DFT results

Q: What does r2SCAN on HSE06 geometries give for the Nb_{Hf}–S_{O} center in monoclinic hafnium oxide [P21/c, No. 14] (charge 0, spin 1/2, on the O site with 3 Hf at a mean 2.08 Å, about C1 symmetry, nucleus: S with 1 Nb at 2.31 Å and 2 Hf at 2.38 to 2.53 Å, part of the defect, 2.31 Å from the atom with the most spin) (remark: the sign means little, as η is near 1)?
A: The ³³S NQCC is -7.35 MHz.